DFT results

r²SCAN gives intermetallic CaAu5Al (I-4m2) a volume per atom of 18.9 Å3/atom. r2SCAN+rVV10 gives the potassium strontium uranium selenide K2SrUSe4 (P2/m) a μ0M of 0.094 T. r2SCAN+rVV10 gives C7H14AgF3O3S4Si (P21) a ΔEf of -0.49 eV/atom. r²SCAN predicts that intermetallic La2Ru2Ga (Cmce) has an absorption cross section per unit volume of a small sphere in water from 400 to 700 nm of 11 μm²/μm³ and an absorption cross section per unit volume of a small sphere in water from 700 to 1350 nm of 3.7 μm²/μm³. r2SCAN+rVV10 gives KBCl4 (P21/m) a theoretical smallest direct gap of 6.56 eV. r²SCAN gives intermetallic Zr3Mn2Ag (P4/mmm) a Fermi-level DOS projected onto Zr 4d orbitals (per eV per Zr atom) of 0.87, a Fermi-level DOS projected onto Mn 3d orbitals (per eV per Mn atom) of 0.41 and a Fermi-level DOS projected onto Ag 4d orbitals (per eV per Ag atom) of 0.054. r2SCAN+U predicts that Tutton salt Tl2Ni(SeO4)2·6H2O has a bandgap pressure coefficient αP of -128 meV/GPa, a theoretical band-gap deformation potential dE_g/d ln V of 3.48 eV, a theoretical V(∂Eg^dir/∂V) of 3.46 eV, a d ln μ/d ln V of the magnetic moment μ of -0.02 and a bulk modulus (K) of 27.2 GPa. r2SCAN+rVV10 gives Ti2PS2 (R-3m) a number of electrons in occupied 3d states per Ti atom of 2.8, an occupied Ti 3d band center relative to the Fermi level of -3.37 eV, a number of electrons in occupied 3p states per P atom of 3.9, an occupied P 3p band center relative to the Fermi level of -4.15 eV, a number of electrons in occupied 3p states per S atom of 4.5 and an occupied S 3p band center relative to the Fermi level of -3.41 eV. r2SCAN shifted to the HSE06 gap predicts that RuO(PO4) (C2/c) has a refractive index n for 589 nm light polarised nearly normal to the b–c plane of 2.73, a nb(589 nm) of 3.01 and a refractive index n for 589 nm light polarised at 4° to the c axis of 4.87. r2SCAN+U shifted to the HSE06 gap gives the calcium uranium niobium oxide CaUNbO6 (P-31c) a refractive index for 589 nm light polarised normal to the c axis of 2.19 and a refractive index nc at 589 nm of 1.93. r²SCAN predicts that intermetallic La2Ag3Sn6 (Cmcm) has a Fermi-level DOS projected onto La 5d orbitals (per eV per La atom) of 0.53, a Fermi-level DOS projected onto La 4f orbitals (per eV per La atom) of 0.12, a Fermi-level DOS projected onto Ag 4d orbitals (per eV per Ag atom) of 0.079, a Fermi-level DOS projected onto Sn 5s orbitals (per eV per Sn atom) of 0.041 and a Fermi-level DOS projected onto Sn 5p orbitals (per eV per Sn atom) of 0.37. r²SCAN predicts that intermetallic CaNi2Al4 (Pnma) has a nearest-neighbour Ni–Al distance of 2.41 angstrom and a nearest-neighbour Ca–Al distance of 2.95 angstrom. r²SCAN predicts that SrPdPt4 (P-6m2) has a ΔEf of -0.59 eV/atom. r2SCAN+rVV10 predicts that the rubidium sodium indium iodide RbNaIn2I8 (P-3) has a mean atoms-in-molecules (AIM) basin volume for Rb of 36.1 Å^3, a mean atoms-in-molecules (AIM) basin volume for Na of 9.8 Å^3, a mean atoms-in-molecules (AIM) basin volume for In of 21.7 Å^3 and a mean atoms-in-molecules (AIM) basin volume for I of 53.3 Å^3. r²SCAN predicts that Rb3Pr2PmO6 (C2/m) has a volume per atom of 19.1 Å3/atom. r²SCAN predicts that intermetallic Sc6Cu2Al (Immm) has a mean atoms-in-molecules (AIM) basin volume for Sc of 15.8 Å^3, a mean atoms-in-molecules (AIM) basin volume for Cu of 26.3 Å^3 and a mean atoms-in-molecules (AIM) basin volume for Al of 37.7 Å^3.